First-principles data

At the hybrid DFT (HSE06) level, Mg on Si's site next to a vacancy of C in 4H-SiC [P63mc] (4H polytype, charge +1, spin 1/2, on the hexagonal site of Si and the quasi-cubic site of C, about C1 symmetry, nucleus: C with 4 Si at 1.88 to 1.89 Å, 2.91 Å from the atom with the most spin, the highest in isotropic coupling's size of 3 such) shows an isotropic ¹³C hyperfine coupling constant of 13.1 MHz, a dipolar part of the ¹³C hyperfine interaction, (A∥ − A_iso)/2 of 6.00 MHz, a Voronoi atomic spin population ρ of 0.054 electrons, a net s-electron spin within the atom's projector augmented-wave sphere of 0.003 electrons and a spin-up minus spin-down p occupation in the atom's PAW sphere of 0.032 electrons.